DFT-r2SCAN predicts that silver beryllium tin sulfide (Ag2BeSnS4) [I-42m] has a largest component of the Pockels tensor of 1.38 pm/V, a maximum electro-optic figure of merit n³r of 23.9 pm/V and a max. EO figure of merit n³r/ε_r (ε_r parallel to the field) of 2.39 pm/V.

r2SCAN and r2SCAN+rVV10 predicts that C7H3N2NaO6 [P3121] has a largest component of the Pockels tensor of 1.24 pm/V, a maximum electro-optic figure of merit n³r of 5.74 pm/V and a max. EO figure of merit n³r/ε_r (ε_r parallel to the field) of 1.43 pm/V.

r2SCAN and r2SCAN+rVV10 predicts that defect chalcopyrite HgGa2Te4 has a largest component of the Pockels tensor of 7.95 pm/V, a maximum electro-optic figure of merit n³r of 252 pm/V and a max. EO figure of merit n³r/ε_r (ε_r parallel to the field) of 18.2 pm/V.

DFT-r2SCAN predicts that ordered In1.5Ga0.5O3 [Cmc21] has a largest component of the Pockels tensor of 2.47 pm/V, a maximum electro-optic figure of merit n³r of 23.0 pm/V and a max. EO figure of merit n³r/ε_r (ε_r parallel to the field) of 1.66 pm/V.

DFT-r2SCAN predicts that MgAl2O4 [P3m1] has a largest component of the Pockels tensor of 0.13 pm/V, a maximum electro-optic figure of merit n³r of 0.66 pm/V and a max. EO figure of merit n³r/ε_r (ε_r parallel to the field) of 0.08 pm/V.

DFT-r2SCAN predicts that vanadium oxide (V2O5) [Cc] has a largest component of the Pockels tensor of 16.6 pm/V, a maximum electro-optic figure of merit n³r of 195 pm/V and a max. EO figure of merit n³r/ε_r (ε_r parallel to the field) of 8.93 pm/V.

DFT-r2SCAN predicts that Ba2CaSi4B2O14 [I-42m] has a largest component of the Pockels tensor of 0.71 pm/V, a maximum electro-optic figure of merit n³r of 3.08 pm/V and a max. EO figure of merit n³r/ε_r (ε_r parallel to the field) of 0.42 pm/V.

r2SCAN and r2SCAN+rVV10 gives GaAl3Sb4 [P-43m] a largest component of the Pockels tensor of 3.15 pm/V, a maximum electro-optic figure of merit n³r of 118 pm/V, a max. EO figure of merit n³r/ε_r (ε_r parallel to the field) of 9.49 pm/V and a n of 3.35.

DFT-r2SCAN predicts that Rb2BeF4 [Pnma] has a largest component of the Pockels tensor of 0.00 pm/V, a maximum electro-optic figure of merit n³r of 0.00 pm/V and a max. EO figure of merit n³r/ε_r (ε_r parallel to the field) of 0.00 pm/V.

DFT-r2SCAN gives PbAl2O4 [Ama2] a largest component of the Pockels tensor of 3.19 pm/V, a maximum electro-optic figure of merit n³r of 20.9 pm/V and a max. EO figure of merit n³r/ε_r (ε_r parallel to the field) of 1.06 pm/V.

DFT-r2SCAN predicts that GaAlTeO6 [P42nm] has a largest component of the Pockels tensor of 0.21 pm/V, a maximum electro-optic figure of merit n³r of 1.67 pm/V and a max. EO figure of merit n³r/ε_r (ε_r parallel to the field) of 0.18 pm/V.

DFT-r2SCAN gives calcium indium gallium sulfide (Ca2InGaS5) [Cmc21] a largest component of the Pockels tensor of 2.12 pm/V, a maximum electro-optic figure of merit n³r of 28.2 pm/V and a max. EO figure of merit n³r/ε_r (ε_r parallel to the field) of 1.56 pm/V.

DFT-r2SCAN predicts that RbBe2(BO3)F2 [R32] has a largest component of the Pockels tensor of 0.49 pm/V, a maximum electro-optic figure of merit n³r of 1.61 pm/V and a max. EO figure of merit n³r/ε_r (ε_r parallel to the field) of 0.33 pm/V.

r2SCAN and r2SCAN+rVV10 gives CsHoSiS4 [P212121] a largest component of the Pockels tensor of 0.70 pm/V, a maximum electro-optic figure of merit n³r of 6.07 pm/V and a max. EO figure of merit n³r/ε_r (ε_r parallel to the field) of 0.65 pm/V.

DFT-r2SCAN predicts that ZnAlBS4 [I-4] has a largest component of the Pockels tensor of 1.67 pm/V, a maximum electro-optic figure of merit n³r of 19.5 pm/V and a max. EO figure of merit n³r/ε_r (ε_r parallel to the field) of 2.48 pm/V.

r2SCAN and r2SCAN+rVV10 predicts that AlSiAsS [P3m1] has a largest component of the Pockels tensor of 2.00 pm/V, a maximum electro-optic figure of merit n³r of 29.9 pm/V and a max. EO figure of merit n³r/ε_r (ε_r parallel to the field) of 4.22 pm/V.

DFT-r2SCAN gives Cu2CdSiSe3S [Cm] a largest component of the Pockels tensor of 3.14 pm/V, a maximum electro-optic figure of merit n³r of 72.3 pm/V and a max. EO figure of merit n³r/ε_r (ε_r parallel to the field) of 6.66 pm/V.

r2SCAN and r2SCAN+rVV10 gives Ba2BiInSe5 [Cmc21] a largest component of the Pockels tensor of 2.92 pm/V, a maximum electro-optic figure of merit n³r of 60.6 pm/V and a max. EO figure of merit n³r/ε_r (ε_r parallel to the field) of 1.78 pm/V.

DFT-r2SCAN predicts that SnB2O3F2 [P31m] has a largest component of the Pockels tensor of 4.90 pm/V, a maximum electro-optic figure of merit n³r of 27.7 pm/V and a max. EO figure of merit n³r/ε_r (ε_r parallel to the field) of 3.40 pm/V.

DFT-r2SCAN predicts that IrSiS [P21] has a largest component of the Pockels tensor of 2.91 pm/V, a maximum electro-optic figure of merit n³r of 151 pm/V and a max. EO figure of merit n³r/ε_r (ε_r parallel to the field) of 8.25 pm/V.

r2SCAN and r2SCAN+rVV10 gives WOBr4 [I4] a largest component of the Pockels tensor of 18.3 pm/V, a maximum electro-optic figure of merit n³r of 226 pm/V and a max. EO figure of merit n³r/ε_r (ε_r parallel to the field) of 27.7 pm/V.

DFT-r2SCAN gives Hg2SnSiP4 [I-4] a largest component of the Pockels tensor of 5.98 pm/V, a maximum electro-optic figure of merit n³r of 287 pm/V and a max. EO figure of merit n³r/ε_r (ε_r parallel to the field) of 16.0 pm/V.

DFT-r2SCAN predicts that zinc gallium aluminum selenide (ZnGaAlSe4) [I-4] has a largest component of the Pockels tensor of 3.17 pm/V, a maximum electro-optic figure of merit n³r of 48.3 pm/V and a max. EO figure of merit n³r/ε_r (ε_r parallel to the field) of 5.39 pm/V.

r2SCAN and r2SCAN+rVV10 predicts that GaAlP2S8 [P222] has a largest component of the Pockels tensor of 0.33 pm/V, a maximum electro-optic figure of merit n³r of 2.42 pm/V and a max. EO figure of merit n³r/ε_r (ε_r parallel to the field) of 0.40 pm/V.